Computed values

crystal; space group; theory; result
Y4Ni2Ga5; P2/m; DFT (r2SCAN); DOS(EF) 0.60 per eV per atom
Ti4Mn5Al; P4/mmm; DFT (r2SCAN); "real permittivity ε′ at 633 nm 2.3; Im(ε) at 633 nm 15"